1. MgLa2Ni3Sb4 [P-4m2], neutral Sb interstitial, 30-atom cell: DFT (r2SCAN) largest displacement magnitude among host-lattice atoms 1.982 Å
2. Au3 In1 Sn3(10$\bar{1}$1) slab [R$\bar{3}$, No. 148], 13.1 Å film: hybrid DFT (HSE06) workfunction 4.41 eV
3. CdHg6SeTe2S4 [Cm]: PET-OMat-S+D3(BJ) (machine-learned potential) V/N 28.7 Å3/atom
4. Bi1 O3 Sc1(010) slab [P2$_{1}$/c, No. 14], 11.1 Å film: DFT-PBEsol surface energy per unit area 0.93 J m-2